First-principles data

compound  system  functional  remark  Hf–N bond length [Å]  minimum Hf–Cl bond length [Å]  d_max(Hf–Cl) [Å]  shortest adsorbate–surface Hf–O distance [Å]  longest adsorbate–surface Hf–O bond [Å]  z − z(top heavy atom of the adsorbate-free surface) [Å]
low-cristobalite SiO2 (101) facet terminated by single silanols at 4.9/nm²  Hf atom (in CH4Cl2HfN; bonded to N and 2 Cl, and to 2 O of the surface) of the adsorbed product of the step O-HfCl3* + MeNH2 → O-HfCl2(NHMe)* + HCl (earlier: HfCl4 binds at O-H and loses Cl as HCl), coverage 0.61 per nm²  r2SCAN+rVV10  the product may have lower forms  2.05  2.34  2.40  1.94  2.36  1.3